CuCo2S4 (space group Fd-3m) by DFT (r2SCAN) → net transport spin polarization along the majority-spin direction 0.0 %
Ni3VS4 (space group C2/m, No. 12) by DFT (r2SCAN) → net transport spin polarization along the majority-spin direction 72 %
ScTi3S6 (space group P1, No. 1) by DFT (PBE) → net transport spin polarization along the majority-spin direction 0.0 %
Ta8HgSe (space group P4/nmm, No. 129) by r²SCAN+rVV10 → net transport spin polarization along the majority-spin direction 0.0 %
ThCoB4 (space group P4/mmm, No. 123) by DFT (r2SCAN) → net transport spin polarization along the majority-spin direction 0.0 %
NiGeTe (space group Pca21) by DFT (r2SCAN) → net transport spin polarization along the majority-spin direction 0.0 %
Th3SiAs2 (space group P4/nmm, No. 129) by DFT (r2SCAN) → net transport spin polarization along the majority-spin direction 0.0 %
NiCoFe2Se8 (space group P21/c, No. 14) by r²SCAN+rVV10 → net transport spin polarization along the majority-spin direction 0.0 %